crystal	system	theory	remark	result
a Si dangling bond (backed by two C and one N) near the interface of nitrided SiO2 on 4H-SiC(11-20)	0.6 Å into the 4H-SiC from interface 1, total charge 0, reaction: Si-H + H′2 → Si-H′ + HH′	HSE06 + transition-state theory with a kT/h prefactor	one path at one site in one model; an end point may not be fully relaxed; the path dips below its start; this method missed its lab check	base-10 logarithm of the zero-point-corrected forward rate in s⁻¹ at 125 °C -13.4; base-10 logarithm of the zero-point-corrected forward rate in s⁻¹ at 400 °C -2.4
•SiO_3 dangling-bond defect in the near-interface region of a nitrided SiO2/Si(001) stack	5.8 Å into the amorphous SiO2 from interface 1, total charge 0, reaction: Si-H → bare Si + H on a nearby anion	HISS + transition-state theory with a kT/h prefactor	one path at one site in one model; the same calculation in HSE06 missed its lab check	base-10 logarithm of the zero-point-corrected forward rate in s⁻¹ at 125 °C -35.6; base-10 logarithm of the zero-point-corrected forward rate in s⁻¹ at 400 °C -15.6; log10(k_rev/s⁻¹) with zero-point energy correction at 125 °C -1.4; log10(k_rev/s⁻¹) with zero-point energy correction at 400 °C 4.7